formula, space group, system, functional, remark, result
SiTi, Pnma, "free-standing 2.93 nm thick (100) film, 36-atomic-layer slab, both surfaces Ti-terminated, unrelaxed spacing of 0.86 Å to the subsurface Si layer, T = 300 K, transport along [010]", PBEsol on rescaled r2SCAN geometries, not checked against measurements, Sharvin conductance per unit width 7.79 G₀/nm; specific ballistic conductance G_b/A 0.207 ×10¹⁵ S/m²; conductance per unit cross section relative to bulk in the ballistic limit 0.788; CRTA conductivity divided by the bulk value at identical τ 0.511
reaction Ir(CH2CHCHCH2)(Cp)* + O* → Ir(cyclo[CCHCHCHCH])(CH2CHCHCH2)* + OH* on Ir(111) precovered with 7.4 O per nm², -, slab area 1.61 × 10⁻¹⁴ cm² per cell, rev-vdW-DF2, this method missed its lab check on clean surfaces' barriers, activation energy relative to the separately adsorbed reactants 0.73 eV
a 3-atom Ni cluster on bare rutile TiO2(110), -, "lowest form found, unreacted with the surface", r2SCAN+rVV10, this method missed its lab check; depends on the slab's thickness, "average adatom–adatom binding energy per atom of the cluster, isolated-adatom reference (positive = attractive) 0.48 eV; detachment energy of one atom to an isolated adatom 0.76 eV; ΔE per atom relative to bulk metal 1.73 eV; E_b = (E_slab + n E_atom − E_cluster/slab)/n 3.12 eV"
initial complex formed between NiCl2 and SiH2Cl2 in the gas phase before the oxidative-addition step that yields Ni(SiH2Cl)Cl3, -, 2S+1 = 3, PW6B95-D3(BJ)//ωB97X-D3(BJ), not checked against measurements, "enthalpy minus the summed enthalpies of the isolated reactants, all at 298 K -39.7 kJ/mol"
CdSe, F-43m, "coherent twin boundary on (111), rotational twin", HSE06 on r2SCAN geometries, not checked against measurements, fault energy per unit area -0.5 mJ/m²
the reaction CHCCH(O)CHCCH* + O* → CHCCHCH(O)CC* + OH* on Rh(100), -, -, optB88-vdW//rev-vdW-DF2, the same calculation in rev-vdW-DF2 missed its lab check, activation energy relative to the separately adsorbed reactants 1.51 eV
"Ge(SiH3)(OH)2–SiH3 + H2O (aqueous Ge–Si cleavage, SiGe cluster model)", -, "direct path (no adduct), 1 extra explicit water, pure water", B3LYP-D4/C-PCM, this method missed its lab check; ωB97M-V's barriers for Ge and SiGe are far above those from measured etch rates, G(top) − G(bottom) at 25 °C for the two points that set the ωB97M-V barrier 181.0 kJ/mol
Ga adatom on a freestanding 2H-WS2 monolayer, -, -, rev-vdW-DF2, depends on the cell's size; such values missed their lab check, E(0/-1) - E_VBM 2.20 eV; E_CBM - E(0/-1) -0.33 eV; ε(0/-1) − E_vac -3.73 eV
"O_i defect in amorphous In-Ga oxide, cation ratio In:Ga = 1:2", -, avg. over sites, HSE06 + transition-state theory with r2SCAN prefactors, a learned potential made the glass; not checked against measurements; it may sooner change its charge at some sites; a lower hop is often missed, "log10 of the excess oxide-ion jump frequency per second via the lowest-barrier path, q = -2, at 100 °C -1.0; log10 of the excess oxide-ion jump frequency per second via the lowest-barrier path, q = -2, at 250 °C 3.1; log10 of the excess oxide-ion jump frequency per second via the lowest-barrier path, q = -2, at 400 °C 5.4"
single Ru adatom on a bilayer of Mo adopting the in-plane lattice of Ru(0001), -, -, RPBE, "not checked against measurements; the search for paths was incomplete; a lower route may have been missed; the adatom is partly embedded, or the surface buckles under it; the added element's arrangement is assumed", lowest hopping diffusion barrier 0.388 eV; adatom migration barrier for hopping in the second most favourable direction 0.388 eV
N on O's site near the interface of amorphous HfO2 on amorphous SiO2, -, "0.7 Å into the amorphous HfO2 from interface 1, at a site bonded to 1 Hf + 1 Si", r2SCAN, one site in one model; the glass itself may hold the carrier; not converged with the cell's size; the same calculation in HSE06 missed its lab check, (+2/+1) charge transition level above the VBM of amorphous HfO2 0.20 eV
surface reaction CH3N(CH3)CHC(CH2)O_ads → CH3N(CH2)CHC(CH2)O_ads + H_ads on NiSi(010) terminated by both Ni and Si atoms (axis convention b < a < c), -, -, optB88-vdW//rev-vdW-DF2, not checked against measurements, "reaction energy E_rxn, non-interacting separate adsorbates -0.36 eV"
amorphous In2O3, -, "O atom (neighbours In at 2.11 Å (which has 5 O), In at 2.18 Å (5 O), In at 2.27 Å (6 O), In at 2.27 Å (6 O); 2.71 Å from the defect) at an O vacancy (charge 0; the missing O was bonded to 4 In; nearest metals In at 2.0 Å, In at 2.1 Å, In at 2.3 Å, In at 2.8 Å and In at 3.4 Å)", HSE06 on r2SCAN geometries, "such values missed their lab check; a learned potential made the glass; the structure isn't a minimum in HSE06; it may ionize in a larger cell; the sign means little, as η is near 1", ¹⁷O C_Q -1.90 MHz; η_Q 0.89
V-doped anatase TiO2 (4 V on Ti sites and 1 Ti vacancy per 12 formula units), -, "most stable arrangement identified, P1 cell fully relaxed at 0 GPa, ideal anatase axis convention with a ≤ b", r2SCAN+rVV10, not checked against measurements; includes local shifts around the defects, polar displacement parallel to a averaged over titanium sites 0.009 angstrom; mean polar off-centring of titanium along the b axis 0.006 angstrom; mean Ti polar displacement along the c axis 0.011 angstrom
perovskite SrZrO3 with 1 Ge for Zr in 8 formula units, -, "stress-free, space group P-1, pseudocubic axes a ≤ b ≤ c", r2SCAN+rVV10, this method missed its lab check, "soft phonon frequency for polarization along a 77 cm⁻¹; soft-mode frequency along the b axis 77 cm⁻¹; wavenumber of the soft transverse optical phonon polarised along c 231 cm⁻¹; soft-mode fraction of the ionic dielectric tensor component ε_ion,aa 0.15; soft-mode fraction of the ionic dielectric tensor component ε_ion,bb 0.20; soft-mode dielectric strength normalised to the sum over all polar phonons (E ∥ c) 0.11"
aqueous cleavage of the Si-H bond of SiH(NH2)2-H (a cluster model of hydrogen-rich nitride or polysilazane) by F⁻, -, "microsolvated by 3 extra waters, 1 mol/L etchant, associative route, not the most favorable path found", PBE0-D3(BJ)/SMD//B3LYP-D4, this method missed its lab check, maximum Gibbs energy rise from the reactants or any minimum to a later transition state at 25 °C 91.2 kJ/mol